DFT results

ScMnB4 (P6/mmm) was studied in DFT-r2SCAN, where its reflectance (450 nm) equals 44 %, its reflectance (550 nm) equals 48 %, its reflectance (633 nm) equals 49 % and its reflectance (650 nm) equals 49 %.